Calculated properties

strontium palladium platinum arsenide (Sr₂PdPt₃As₄) [P-4m2] by hybrid DFT (HSE06) => theoretical VBM–CBM gap 0.00 eV
K2Pd3PtSe6 [R-3m] by r²SCAN+rVV10 => theoretical VBM–CBM gap 1.16 eV
lithium cerium nitride (LiCe₂N₃) [Immm] by hybrid DFT (HSE06) => theoretical VBM–CBM gap 1.96 eV
rubidium sodium zinc oxide (RbNaZn₃O₄) [Cm] by hybrid DFT (HSE06) => theoretical VBM–CBM gap 2.93 eV
Ag₃OsI₂Br₆ [C2/m] by hybrid DFT (HSE06) => theoretical VBM–CBM gap 0.31 eV
C₁₁H₉F₂NO₃ [P2₁] by hybrid DFT (HSE06) => theoretical VBM–CBM gap 5.65 eV
Ca3PdAu8 [R3m] by hybrid DFT (HSE06) => theoretical VBM–CBM gap 0.00 eV
lanthanum ytterbium silicide (La₂YbSi₂) [P4/mbm] by hybrid DFT (HSE06) => theoretical VBM–CBM gap 0.00 eV